Computed values

trigonal W2Se3Te (space group P3m1, trigonal), under 8 GPa pressure / GW (G0W0@PBEsol) / calculated E_g^dir 1.616 eV
4H-SiC (space group P63mc), +1.5% biaxial strain in the (0001) plane / HSE06@PBE / calculated E_g^dir 4.415 eV [experiment: unstrained SiC (3C, F-43m): smallest direct gap 6.0 eV (298 K)]
cubic In4Sb3P (space group P-43m, cubic), using the In4As3P cell parameters / DFT-LDA / calculated E_g^dir 0.327 eV
InGaSSe, sheet / GGA-PBEsol / calculated E_g^dir 2.053 eV
trigonal PbCdS2 (space group P3m1, trigonal) / r²SCAN+rVV10 / calculated E_g^dir 2.115 eV
AlBSb2, sheet / HSE06@PBE / calculated E_g^dir 1.507 eV
Sn2SSe (space group Amm2) / GGA-PBE (remark: doubtful) / calculated E_g^dir 0.966 eV
monoclinic TiHfCl8 (space group P2, monoclinic), +1.5% [001] uniaxial strain / HSE / calculated E_g^dir 3.708 eV